Calculations on the reaction O-H* + Mo(MeCp)(CO)2(NO) → O-Mo(CO)2(NO)* + MeCpH (Mo(MeCp)(CO)2(NO) = dicarbonyl(methylcyclopentadienyl)(nitrosyl)molybdenum) at a full inhibitor layer of (dimethylamino)trimethylsilane (bound by SiMe3(NMe2) + H* → SiC3H9* + C2H7N; 2.8 per nm²) on amorphous SiO2 with 4.1 OH per nm² (1.45 nm² cell) with ωB97M-V//r2SCAN+rVV10 (remark: not checked against measurements; a higher saddle may lie on the way; a structure isn't fully relaxed; from a constrained structure, not a true saddle; one patch of a glass that a learned potential made; the slab has a lower form) yield a transition-state energy (relative to the separated reactants) of 3.17 eV, an activation barrier (from the adsorbed state) of 3.84 eV and a shift of the transition-state energy by the inhibitor (inhibited less uninhibited surface, each at its best site) of 2.43 eV. With rev-vdW-DF2//r2SCAN+rVV10, we obtain for the reaction RuO4 → RuO3* + O* at a full inhibitor layer of butanoic acid (bound by nPrCOOH → C4H7O2* + ½ H2; 6.3 per nm²) on Ru (0001), bare (1.57 nm² supercell) (remark: not checked against measurements; from a constrained structure, not a true saddle; the inhibitors move aside, over an unknown barrier; the top may be a constrained point on the way into the layer) a transition-state energy (relative to the separated reactants) of 1.91 eV and a shift of the transition-state energy by the inhibitor (inhibited less uninhibited surface, each at its best site) of 6.45 eV. Calculations on the reaction Ru(EtCp)2 → C14H17Ru* + H* (by C-H scission, on the surface's metal atoms; Ru(EtCp)2 = bis(ethylcyclopentadienyl)ruthenium) at a full inhibitor layer of (dimethylamino)dimethyl(octyl)silane (bound by SiMe2(nOct)(NMe2) → SiC12H28N* + ½ H2; 1.1 per nm²), less one molecule per cell, on clean (100) surface of TiN (1.78 nm² supercell) with r2SCAN+rVV10 (remark: not checked against measurements; its electronic state is in doubt) yield a transition-state energy (relative to the separated reactants) of 0.31 eV, an activation barrier (from the adsorbed state) of 1.59 eV and a shift of the transition-state energy by the inhibitor (inhibited less uninhibited surface, each at its best site) of -0.02 eV. Calculations on the reaction N-H* + Ru(EtCp)2 → N-Ru(EtCp)* + EtCpH (Ru(EtCp)2 = bis(ethylcyclopentadienyl)ruthenium) at a full inhibitor layer of (3-aminopropyl)triethoxysilane (bound by APTES → SiC9H22NO3* + H*; 1.7 per nm²) on amorphous Si3N4 with surface densities of 4.3 NH2 and 4.3 NH per nm² (1.16 nm² supercell) with HSE06-D3(BJ)//r2SCAN+rVV10 (remark: not checked against measurements; an unconfirmed saddle; its edge-sharing tetrahedra may be unusually reactive; one patch of a glass that a learned potential made; the reference layer relaxed to a lower form; the slab has a lower form) yield a transition-state energy (relative to the separated reactants) of 2.09 eV, an activation barrier (from the adsorbed state) of 2.99 eV and a shift of the transition-state energy by the inhibitor (inhibited less uninhibited surface, each at its best site) of 0.41 eV. Calculations on the reaction Hf(NMe2)4 → HfC8H24N4(H)* (in which the surface's O-H bond parts, with what it took from the surface in brackets; Hf(NMe2)4 = tetrakis(dimethylamido)hafnium) at a full inhibitor layer of phenylphosphonic acid (bound by PhPO3H2 + OH* → PC6H5O3* + H* + H2O; 3.3 per nm²) on amorphous HfO2 surface bearing 6.7 OH groups per nm² (1.19 nm² supercell) with ωB97M-V//r2SCAN+rVV10 (remark: not checked against measurements; one patch of a glass that a learned potential made) yield a transition-state energy (relative to the separated reactants) of 0.10 eV, an activation barrier (from the adsorbed state) of 1.28 eV and a reaction energy (from the separated reactants to the adsorbed products) of -0.66 eV. Calculations on the reaction [C6H5N]H* + InMe3 → [C6H5N]InMe2* + CH4 (InMe3 = trimethylindium) at a full inhibitor layer of aniline (bound by aniline + OH* → C6H6N* + H2O; 4.5 per nm²), less one molecule per cell, on amorphous Al2O3 with 7.2 OH per nm² (1.11 nm² cell) with ωB97M-V//r2SCAN+rVV10 (remark: not checked against measurements; one patch of a glass that a learned potential made; the slab has a lower form) yield a transition-state energy (relative to the separated reactants) of 0.45 eV, an activation barrier (from the adsorbed state) of 1.70 eV, a reaction energy (from the separated reactants to the adsorbed products) of -1.00 eV and a reaction energy (from the separated reactants to the separated products) of -1.08 eV. With r2SCAN+rVV10, we obtain for the reaction AlEt3 → C6H14Al* + H* (by C-H scission; AlEt3 = triethylaluminium) at a full inhibitor layer of butanethiol (bound by BuSH → C4H9S* + ½ H2; 6.1 per nm²) on bare W(110) (1.48 nm² cell) (remark: not checked against measurements; from a constrained structure, not a true saddle) a transition-state energy (relative to the separated reactants) of 3.16 eV, an activation barrier (from the adsorbed state) of 3.68 eV and a shift of the transition-state energy by the inhibitor (inhibited less uninhibited surface, each at its best site) of 5.53 eV. Calculations on the reaction [C6H6N]* + SiH2(NEt2)2 → NEt2* + [C6H6N]SiH2(NEt2) (SiH2(NEt2)2 = bis(diethylamino)silane) at a full inhibitor layer of aniline (bound by aniline → C6H6N* + ½ H2; 5.4 per nm²) on bare Cu(111) (1.48 nm² cell) with r2SCAN+rVV10 (remark: not checked against measurements; a higher saddle may lie on the way; a surface atom is drawn up, over an unknown barrier; an unconfirmed saddle; the top may be a constrained point on the way into the layer) yield a transition-state energy (relative to the separated reactants) of 2.42 eV and an activation barrier (from the adsorbed state) of 2.95 eV. Calculations on the reaction Ru(C5H5)* + H2 → RuH* + CpH on a-TiO2 (4.1 OH nm⁻²) holding the O-Ru(C5H5)* left by the reaction of bis(cyclopentadienyl)ruthenium with O-H*, which releases cyclopentadiene (1.46 nm² supercell) with r2SCAN+rVV10 (remark: not checked against measurements; a higher saddle may lie on the way; one patch of a glass that a learned potential made; the reference surface relaxed to a lower form) yield a transition-state energy (relative to the separated reactants) of 0.95 eV. Calculations on the reaction Ru(EtCp)2 → C14H17Ru* + H* (by C-H scission; Ru(EtCp)2 = bis(ethylcyclopentadienyl)ruthenium) at a full inhibitor layer of acetic acid (bound by AcOH + OH* → C2H3O2* + H2O; 4.1 per nm²) on a-MoO3 surface (4.1 OH nm⁻²) representing the native oxide of molybdenum (1.46 nm² supercell) with rev-vdW-DF2//r2SCAN+rVV10 (remark: not checked against measurements; a structure isn't fully relaxed; one patch of a glass that a learned potential made; other bonds change too; the reference layer relaxed to a lower form) yield a transition-state energy (relative to the separated reactants) of 0.26 eV, a shift of the transition-state energy by the inhibitor (inhibited less uninhibited surface, each at its best site) of 0.00 eV and a reaction energy (from the separated reactants to the adsorbed products) of 0.03 eV. Calculations on the reaction N-H* + Hf(MeCp)2Me(OMe) → N-Hf(MeCp)2(OMe)* + CH4 (Hf(MeCp)2Me(OMe) = methoxo(methyl)bis(methylcyclopentadienyl)hafnium) on Si(100)(2×1) saturated with one NH2/H pair per dimer (all NH2 on one side of the row) (1.18 nm² supercell) with r2SCAN+rVV10 (remark: this method missed its lab check on barriers) yield a transition-state energy (relative to the separated reactants) of 0.28 eV. With r2SCAN+rVV10, we obtain for the reaction Ru(acac)3 → C15H20O6Ru* + H* (by C-H scission; Ru(acac)3 = tris(acetylacetonato)ruthenium) on Co (0001), bare (1.47 nm² supercell) (remark: this method missed its lab check on barriers; a higher saddle may lie on the way) a transition-state energy (relative to the separated reactants) of -1.70 eV. Calculations on the reaction O-H* + HfCl4 → O-HfCl3* + HCl at a full inhibitor layer of (dimethylamino)trimethylsilane (bound by SiMe3(NMe2) + H* → SiC3H9* + C2H7N; 3.0 per nm²) on m-ZrO2(-111) hydroxylated with 4.5 bridging OH nm⁻² (1.33 nm² supercell) with rev-vdW-DF2//r2SCAN+rVV10 (remark: not checked against measurements; from a constrained structure, not a true saddle; the top may be a constrained point on the way into the layer) yield a transition-state energy (relative to the separated reactants) of 1.27 eV and a shift of the transition-state energy by the inhibitor (inhibited less uninhibited surface, each at its best site) of 3.22 eV. With r2SCAN+rVV10, we obtain for the reaction MoO2Cl2 → MoOCl2* + O* at a full inhibitor layer of aniline (bound by aniline → C6H6N* + H*; 2.7 per nm²), less one molecule per cell, on bare (010) surface plane of NiSi (Pnma indexing, shortest cell edge along b) (1.13 nm² supercell) (remark: not checked against measurements; the slab has a lower form) a transition-state energy (relative to the separated reactants) of -2.10 eV, an activation barrier (from the adsorbed state) of 0.86 eV, a shift of the transition-state energy by the inhibitor (inhibited less uninhibited surface, each at its best site) of 0.36 eV and a reaction energy (from the separated reactants to the adsorbed products) of -2.45 eV. With optB88-vdW//r2SCAN+rVV10, we obtain for the reaction MoCl5 → MoCl4* + Cl* at a full inhibitor layer of butanethiol (bound by BuSH → C4H9S* + ½ H2; 7.0 per nm²), less one molecule per cell, on bare Rh(111) (0.99 nm² cell) (remark: not checked against measurements; an inhibitor lifts off the surface, over an unknown barrier; includes a rearrangement of the surface; its electronic state is in doubt; r2SCAN+rVV10's magnetism here may be an artefact; the inhibitors move aside, over an unknown barrier; the reference layer relaxed to a lower form; the top may be a constrained point on the way into the layer) a transition-state energy (relative to the separated reactants) of 2.40 eV and a shift of the transition-state energy by the inhibitor (inhibited less uninhibited surface, each at its best site) of 6.48 eV. With rev-vdW-DF2//r2SCAN+rVV10, we obtain for the reaction Mo(cht)(CO)3 → C10H7MoO3* + H* (by C-H scission, and then H2O leaves to the gas, taking the surface's OH with it; Mo(cht)(CO)3 = tricarbonyl(cycloheptatriene)molybdenum) on OH-terminated wz-CoO(0001), 5.7 bridge-bonded OH per nm², a model for cobalt's native oxide (1.40 nm² supercell) (remark: r2SCAN+rVV10 missed its lab check on barriers; a lower path may exist; this method nearly closes the oxide's gap) a transition-state energy (relative to the separated reactants) of 0.33 eV.